First-principles data

When orthorhombic Ge₆Ti₉W (Amm2) is calculated with DFT-PBE, the cell length a is 5.181 Å, the lattice constant b is 12.92 Å and the lattice parameter c is 7.676 Å. When a two-dimensional crystal of monoclinic HfPtSe₄ (C2/m) (1-layer slab) is calculated with PBE+D3(BJ), the average nearest-neighbour interatomic distance is 2.574 Å, the vertical height h between the lowest and highest atoms is 3.403 Å, the cell length a is 3.725 Å and the lattice constant b is 12.32 Å. When the orthorhombic GaIn₂Te₃ (100) surface (Immm) (6.5 Å thick film) is calculated with DFT-r2SCAN (remark: doubtful: it includes the strain energy of another functional's geometry), the surface energy σ is 0.4 J/m^2. When tetragonal GeSiW (I4mm) is calculated with DFT-PBEsol, the density of states within about 0.2 eV of the Fermi energy is 0.161 states/eV per atom, the mean carrier speed at the Fermi energy is 4.936 10⁵ m/s, the Voigt–Reuss–Hill shear modulus is 166.8 GPa, the VRH Young's modulus is 396.0 GPa, the c11 is 384.8 GPa and the c12 is 135.1 GPa. When Al(Ga)⁰ (next to 4 As) in rhombohedral AlAs₄Ga₅P₂ (R3) (24-atom supercell, referenced to the pure elements) is calculated with DFT (LDA) (remark: doubtful: it includes the strain energy of another functional's geometry), the defect formation energy is -0.3 eV. We ran DFT-r2SCAN on orthorhombic Ge₃Pb (Cmcm) and found that its formation energy per atom is 0.1 eV atom⁻¹. We ran r2SCAN+D4 on a two-dimensional crystal of monoclinic BiSbTe₃ (Cm) (2L) and found that its hole eff. mass (directional harmonic avg.) is 2.321 m_0. When the monoclinic GaN₆Sc₅ (100) surface (C2/m) (20.3 Å thick film) is calculated with PET-MAD-S 1.6+D3(BJ) (machine-learned potential), the surface energy σ is 1.7 J/m^2. We ran PBE+D3(BJ) on a sheet of 3R-TaS2 (R3m) (1 layer) and found that its density of states within about 0.2 eV of the Fermi energy is 0.746 states/eV per atom. We ran RPBE on the cubic ReSTe (001) surface (F4̄3m) (15.3 Å thick film) (remark: doubtful: it includes the strain energy of another functional's geometry) and found that its surface energy σ is 0.3 J/m^2. When the monoclinic zirconium titanate (010) surface (P2₁/m) (5.4 Å thick film) is calculated with DFT-PBEsol, the average nearest-neighbour interatomic distance is 1.862 Å, the extent of the slab's atomic coordinates along the surface normal is 4.952 Å and the shortest nearest-neighbor distance is 1.790 Å. We ran revPBE+D3(BJ) on the (100) surface of InGa2Al2As5 (I-4m2) (6.1 Å film) and found that its E_vac − E_CBM is 4.6 eV.